ωB97M-V//PBE0-D3(BJ) gives the gas-phase reaction [Sc(OMe)3]2 → 2 Sc(OMe)3 (remark: not checked against measurements; unsure, as CCSD(T) disagrees) a ΔG_rxn at 700 K and 1 bar of 114 kJ/mol.